{"compound": "Mo6N", "space_group": "P-31m, No. 162", "method": "PET-MAD-S 1.6 (machine-learned potential)", "elastic constant C11 [GPa]": 253.9, "elastic constant C12 [GPa]": 259.7, "elastic constant C13 [GPa]": 159.3, "elastic constant C33 [GPa]": 310.6, "elastic constant C44 [GPa]": -7.96}
{"compound": "VW2CN2", "space_group": "C2, No. 5", "method": "DFT (r2SCAN)", "density of states within about 0.2 eV of the Fermi level [states/eV per atom]": 0.346}
{"compound": "SrMg2Bi2", "space_group": "Fmmm, No. 69", "method": "SCAN+rVV10", "volume [Å³ per atom]": 30}
{"compound": "Ta6Zn2AlIn3", "space_group": "I4mm, No. 107", "method": "hybrid DFT (HSE06)", "volume [Å³ per atom]": 18}
{"compound": "TiRuCu4", "space_group": "F-43m, No. 216", "system": "on the lattice of TiAgCu4", "method": "WC", "density of states within about 0.2 eV of the Fermi level [states/eV per atom]": 1.112}
{"compound": "RbMgInBr6", "space_group": "P312", "system": "on the lattice of RbCdInBr6", "method": "hybrid DFT (HSE06)", "calculated band gap [eV]": 4.0}
{"compound": "AgZn2AlTe4", "space_group": "I-42m, No. 121", "method": "HISS", "bulk modulus [GPa]": 50}
{"compound": "LaHgS2", "space_group": "Pmma, No. 51", "method": "hybrid DFT (HSE06)", "density of states within about 0.2 eV of the Fermi level [states/eV per atom]": 0.557}
{"compound": "MnCo3Se4", "space_group": "P-43m, No. 215", "method": "DFT (r2SCAN)", "remark": "doubtful", "net magnetic moment [μB per atom]": 0.5}
{"compound": "ScTa5", "space_group": "P-62m, No. 189", "method": "TM", "density of states within about 0.2 eV of the Fermi level [states/eV per atom]": 1.208}
{"compound": "Sc2Zr2BiSb", "space_group": "I4mm", "method": "DFT (r2SCAN)", "remark": "without LO-TO splitting", "highest zone-center phonon frequency [cm⁻¹]": 228}
{"compound": "In2CoSn", "space_group": "P63/mmc, No. 194", "method": "DFT (PBEsol)", "remark": "without LO-TO splitting", "highest zone-center phonon frequency [cm⁻¹]": 149}